First-principles data

When B3Os2 in P6_3/mmc is calculated with DFT (r2SCAN), the phonon resistivity ρ_ph perpendicular to c at T = 300 K is 7.904 uOhm cm, the phonon resistivity ρ_ph parallel to c at T = 300 K is 19.49 uOhm cm, the electron-phonon coupling constant λ is 0.229 and the mean free path l_e of conduction electrons at 300 K is 17.65 nm. When Ag2As3CuSr3 in R32 ((10-10) biaxial strain, ε_∥ = -3%, ε_⊥ = 0) is calculated with HSE12s, the mean density of states in a window of roughly ±0.2 eV centred on E_F is 0.060 states/eV per atom, the total energy per atom referenced to zero strain is 18.92 meV atom⁻¹ and the average of the two in-plane principal stresses (tension taken as positive) is -4.408 GPa.